Computed values

rhombohedral Li₂CaAg₂As₂(101̄1) in R3̄m, #166, d_slab = 7.5 Å | r2SCAN meta-GGA | nearest-neighbor distance averaged over all atoms: 2.611 angstrom | film thickness measured between the outermost atomic centers: 6.647 angstrom | shortest nearest-neighbor distance: 2.480 angstrom
tetragonal Y₂Rh₂Au(100) in P4/mbm, #127, d_slab = 7.1 Å | r2SCAN meta-GGA | nearest-neighbor distance averaged over all atoms: 2.710 angstrom | film thickness measured between the outermost atomic centers: 5.820 angstrom | shortest nearest-neighbor distance: 2.642 angstrom